Calculations on orthorhombic Pt10In2CTe (Pmmm, #47) with PBE yield a density of 16.49 g/cm³, a mean distance to the nearest neighbour of 2.527 Å, a lattice constant a of 4.183 Å, a lattice constant b of 7.138 Å, a lattice constant c of 7.822 Å and a mean distance from the Te site to its 8 nearest neighbours of 2.637 Å.